clean (111) facet of Pt, reaction Mo(PhEt)2 → Mo(PhEt)* + PhEt* (Mo(PhEt)2 = bis(ethylbenzene)molybdenum), 1.07 nm² of surface per supercell | rev-vdW-DF2//r2SCAN+rVV10 (remark: not checked against measurements; a structure isn't fully relaxed; its electronic state is in doubt) | reaction energy with the products still adsorbed, referenced to the separated reactants: -3.28 eV
reaction Al(MeCp)I* → Al(MeCp)* + I* on Al/Sc-terminated Al3Sc(111) | r2SCAN+rVV10//rev-vdW-DF2 (remark: the same calculation in rev-vdW-DF2 missed its lab check; an adsorbate has partly split) | activation barrier relative to the adsorbed reactant: 0.05 eV
O vacancy with 2 N in place of 2 O beside it near the interface of amorphous HfO₂ on amorphous InGaZn₄O₇, in the amorphous InGaZn₄O₇, 0.6 Å away from interface 1 | HSE (remark: one site in one model; the glass itself may hold the carrier; the defect moves or rebonds away from this site; includes a wider rearrangement of the stack; this method missed its lab check) | (+4/+2) charge transition level above the VBM of amorphous InGaZn₄O₇: 0.97 eV | (+2/0) charge transition level above the VBM of amorphous InGaZn₄O₇: 2.32 eV
magnesium monoxide (#225), under (110)[001] shear, all other stress components relaxed | r²SCAN | strain normal to the shear plane at 21% shear strain: -1.4 % | strain normal to the shear plane at 24.5% shear strain: -1.9 % | strain normal to the shear plane at 28% shear strain: -2.5 %